[r2SCAN] K2Y4Cu4Se9 [No. 12], (001) face, top layer Cu, then Se, from the bulk band edges: ionization potential (IP) = 4.8 eV